We ran CCSD(T)//ωB97X-D3(BJ) on the gas-phase dissociation HfMeCl → HfMe + Cl (remark: not checked against measurements; spin-contaminated) and found that its ΔE_diss(0 K) is 5.13 eV.
We ran ωB97M-V//ωB97X-D3(BJ) on the gas-phase dissociation BH2(NHtBu) → BH(NHtBu) + H (remark: not checked against measurements) and found that its ΔE_diss(0 K) is 4.54 eV.
We ran ωB97M-V//ωB97X-D3(BJ) on the gas-phase dissociation GaHMeCl → GaHMe + Cl (remark: not checked against measurements) and found that its ΔE_diss(0 K) is 4.64 eV.
When the gas-phase dissociation SnMeBr3 → SnMeBr2 + Br is calculated with ωB97M-V//ωB97X-D3(BJ) (remark: not checked against measurements), the ΔE_diss(0 K) is 3.13 eV.
We ran B2GP-PLYP-D3(BJ)//ωB97X-D3(BJ) on H atom loss from gaseous CH2OH to form HOCH (parent molecule: hydroxymethyl radical) (remark: not checked against measurements) and found that its ΔE_diss(0 K) is 3.54 eV.
We ran ωB97M-V//ωB97X-D3(BJ) on the dissociation of gaseous GaCl3(AsH3) into GaCl3 and AsH3 (remark: not checked against measurements) and found that its ΔE_diss(0 K) is 0.51 eV.
When O atom loss from gaseous TiOBr to form TiBr is calculated with PBE0-D3(BJ)//ωB97X-D3(BJ) (remark: not checked against measurements), the ΔE_diss(0 K) is 6.77 eV.
We ran B2GP-PLYP-D3(BJ)//ωB97X-D3(BJ) on the gas-phase dissociation W(CO)4(NH3) → W(CO)4 + NH3 (remark: not checked against measurements) and found that its ΔE_diss(0 K) is 1.62 eV.
We ran ωB97M-V//ωB97X-D3(BJ) on the gas-phase dissociation GeCl2(NEt2) → GeCl(NEt2) + Cl (remark: not checked against measurements) and found that its ΔE_diss(0 K) is 1.95 eV.
When the gas-phase dissociation MoEtCl3 → MoCl3 + C2H5 is calculated with PBE0-D3(BJ)//ωB97X-D3(BJ) (remark: not checked against measurements), the ΔE_diss(0 K) is 2.17 eV.
We ran r2SCAN-D4//ωB97X-D3(BJ) on the dissociation of gaseous Ta(NH2)3 into Ta(NH2)2 and NH2 (remark: not checked against measurements) and found that its ΔE_diss(0 K) is 4.15 eV.
We ran PBE0-D3(BJ)//ωB97X-D3(BJ) on the gas-phase dissociation CH2FCHF → CH2FCF + H (parent molecule: 1,2-difluoroethyl radical) (remark: not checked against measurements) and found that its ΔE_diss(0 K) is 3.98 eV.
We ran CCSD(T)//ωB97X-D3(BJ) on the gas-phase dissociation MnMe(CO)2 → Mn(CO)2 + CH3 (remark: not checked against measurements; spin-contaminated) and found that its ΔE_diss(0 K) is 2.23 eV.
We ran CCSD(T)//ωB97X-D3(BJ) on La(NH2) → La + NH2 (gas phase) (remark: not checked against measurements; spin-contaminated; an atom's spin-orbit lowering may be too small) and found that its ΔE_diss(0 K) is 4.08 eV.
When Zn(NCO) → Zn + NCO (gas phase) is calculated with ωB97M-V//ωB97X-D3(BJ) (remark: not checked against measurements), the ΔE_diss(0 K) is 1.88 eV.
We ran B2GP-PLYP-D3(BJ)//ωB97X-D3(BJ) on the gas-phase dissociation ZrCl(NMe2) → ZrCl + NMe2 (remark: not checked against measurements; a ground state's spin is unsure) and found that its ΔE_diss(0 K) is 4.19 eV.
We ran PBE0-D3(BJ)//ωB97X-D3(BJ) on the gas-phase dissociation MoCl3(OEt) → MoCl2(OEt) + Cl (remark: not checked against measurements) and found that its ΔE_diss(0 K) is 3.40 eV.
When the gas-phase dissociation SnCl3(SMe) → SnCl3 + SMe is calculated with r2SCAN-D4//ωB97X-D3(BJ) (remark: not checked against measurements), the ΔE_diss(0 K) is 2.57 eV.
We ran CCSD(T)//ωB97X-D3(BJ) on the gas-phase dissociation SOBr → SO + Br (remark: not checked against measurements) and found that its ΔE_diss(0 K) is 1.72 eV.
When the gas-phase dissociation PtMe2(cod) → PtMe2 + cod (cod: 1,5-cyclooctadiene) is calculated with PBE0-D3(BJ)//ωB97X-D3(BJ) (remark: not checked against measurements), the ΔE_diss(0 K) is 2.58 eV.
We ran B2GP-PLYP-D3(BJ)//ωB97X-D3(BJ) on the gas-phase dissociation GeI → Ge + I (remark: not checked against measurements; an atom's spin-orbit lowering may be too small) and found that its ΔE_diss(0 K) is 2.92 eV.
When Cl atom loss from gaseous GaFCl to form GaF is calculated with r2SCAN-D4//ωB97X-D3(BJ) (remark: not checked against measurements), the ΔE_diss(0 K) is 2.08 eV.
We ran CCSD(T)//ωB97X-D3(BJ) on the gas-phase dissociation Cu(CNMe) → Cu + CNMe (CNMe: methyl isocyanide) (remark: not checked against measurements) and found that its ΔE_diss(0 K) is 0.84 eV.
We ran B2GP-PLYP-D3(BJ)//ωB97X-D3(BJ) on the gas-phase dissociation LaCl3(C2H4) → LaCl2(C2H4) + Cl (remark: not checked against measurements) and found that its ΔE_diss(0 K) is 4.83 eV.